Calculated properties

Pd₇Co (#12) by r²SCAN+rVV10 -> density of states within about 0.4 eV of the Fermi level 1.118 states/eV per atom, spin polarisation near the Fermi level -30.91 %, largest spin moment on one atom 2.373 μB